Calculated properties

At the r2SCAN level, Dy$_{2}$IrAg(331) surface (#225) shows a work function φ of 3.34 eV.
At the PBEsol level, Hf2Zr3Ir3 (P63/mcm) shows a bulk modulus K of 177 GPa.
According to anisotropic Eliashberg theory in r2SCAN, Cu$_{7}$Ge$_{2}$ (#189) has a superconducting transition temperature from anisotropic Eliashberg theory with the r2SCAN functional of 0.0 K.
According to r2SCAN, Al$_{2}$CO (#26) has a bulk modulus K of 166 GPa.
According to r2SCAN, BaCeAs$_{2}$ (#227) has a net spin moment of 0.00 μB per atom.
According to r2SCAN+U, LaCuO$_{3}$ (#63) (NM calculation) has a mass per unit volume of 5.57 g/cc.
According to PBEsol, BiTa$_{2}$O$_{6}$ (#123) has a net spin moment of 0.00 μB per atom.
At the r2SCAN level, Zn$_{2}$TeO$_{5}$ (#63) shows a V/N of 12.3 A^3/atom.
At the r2SCAN+rVV10 level, Sc$_{10}$O$_{6}$Se$_{9}$(01$\bar{1}$) surface (#2) shows a surface energy σ of 0.76 J m⁻².
At the HSE06+D3 level, CdBrCl (#160) shows a theoretical band gap E$_{g}$ of 4.24 eV.
At the TASK level, Mg3P2 (Ia-3) shows a theoretical energy difference ΔE$_{g}$ between the smallest direct and fundamental band gaps in TASK of 0.00 eV.
At the AMSET without the carriers' screening of phonons (r2SCAN's bands fitted to HSE06's, with spin-orbit coupling) level, Ag$_{2}$Al$_{2}$Te$_{3}$S (#5) shows a POP share of the total hole scattering rate at 600 K (pure crystal) of 93 %, a thermoelectric power factor (PF) anisotropy ratio, best/worst axis, with hole doping optimized for the best axis (AMSET, T = 600 K) of 4.0, an AMSET best-axis power factor S²σ at optimal hole doping at 600 K of 10.5 μW/(cm K²), a σ (p = 10¹⁹ cm⁻³, 600 K, AMSET) of 21 S/cm and a μ$_{h}$ (p = 10¹⁹ cm⁻³, 600 K, AMSET) of 13 cm2/V·s.
According to r2SCAN+rVV10, tr3-CaSi$_{2}$(10$\bar{1}$4) surface has a work function φ of 3.32 eV.
According to r2SCAN, KBiTi$_{2}$O$_{6}$ (#146) has a V/N of 12.4 A^3/atom.
According to strained cells' stresses (r2SCAN), ZrSnTe$_{3}$ (#70) (temperature: 600, bands: hse06, carriers: holes, doping: 19) has a longitudinal modulus M passed to AMSET of 48 GPa.
At the r2SCAN level, ZrWCo(011) surface (#74) shows a surface energy σ of 2.62 J m⁻².
According to DD-RSH-CAM with spin-orbit coupling, CaPb$_{4}$Te$_{5}$ (#87) has a theoretical band gap E$_{g}$ of 0.83 eV.
At the r2SCAN level, Rb$_{4}$SnO$_{4}$ (#2) shows a bulk modulus K of 34 GPa.
According to r2SCAN+rVV10, NaThSb$_{2}$(010) surface (#57) has a work function φ of 3.87 eV.
According to r2SCAN, Mo$_{2}$BC (#63) has a V/N of 10.3 A^3/atom.
According to r2SCAN, Pd$_{17}$Ga$_{5}$Th$_{10}$O$_{18}$ (#139) has a G-modulus of 59 GPa and a Young's modulus of 160 GPa.
At the r2SCAN level, AgAl3 (Pm-3m) shows a heat of formation of 0.07 eV atom⁻¹.
At the r2SCAN level, AgCu$_{2}$PSe$_{4}$(010) surface (#31) shows an ionization potential of 5.15 eV.
At the Boltzmann equation in PET-OMat, on a structure that the potential relaxed and DFT didn't level, Pb$_{3}$BiNiNb$_{3}$O$_{13}$ (#1) (temperature: 300) (remark: without scattering by spins) shows a phononic thermal conductivity κ$_{ph}$ parallel to the crystallographic b axis at 300 K from the BTE with a machine learning potential (MLP) of 0.91 W m-1 K-1 and a c-axis κ$_{lat}$ at 300 K from Boltzmann transport with a machine-learned force field of 0.88 W m-1 K-1.
According to r2SCAN, BeAl$_{2}$S$_{4}$ (#82) (temperature: 300) has a c-axis lattice thermal conductivity at 300 K from the Boltzmann transport equation with r2SCAN of 27.22 W m-1 K-1.
According to r2SCAN, Sc$_{3}$MgC(111) surface (#221) has a surface energy σ of 1.63 J m⁻².
At the vdW-DF-cx level, HfOBr$_{2}$ (#71) shows a heat of formation of -2.06 eV atom⁻¹.
According to r2SCAN+rVV10, MgTlSb (P4/nmm) has a heat of formation of -0.29 eV atom⁻¹.
According to r2SCAN, Reuss's bound at 300 K, FeAlN$_{2}$ (#115) has a B$_{R}$ (300 K, r2SCAN) of 187.6 GPa.
According to HSE06+D3, InSiTe$_{3}$ (#148) has a V/N of 28.9 A^3/atom.
According to HSE06, Be$_{3}$MoN$_{4}$ (#215) (temperature: 300) has a κ$_{L}$ along the highest-κ$_{L}$ direction (BTE, HSE06, 300 K) of 56.96 W m-1 K-1, an isotopically pure mean κ$_{L}$ at 300 K (HSE06, BTE) of 62.09 W m-1 K-1, a four-phonon scattering rate normalized to the total rate for heat-carrying phonons at 300 K (BTE at the HSE06 level) of 2.8 %, a Λ$_{50}$ at 300 K (phonon BTE, HSE06) of 137.0 nm, a lattice contribution to the a-axis thermal conductivity at 300 K (HSE06 + BTE) of 56.96 W m-1 K-1 and a lattice thermal conductivity along the b axis at 300 K from the Boltzmann transport equation with HSE06 of 56.96 W m-1 K-1.
According to r2SCAN, Sr3Ga2P4 (C2/c) has a heat of formation of -1.05 eV atom⁻¹.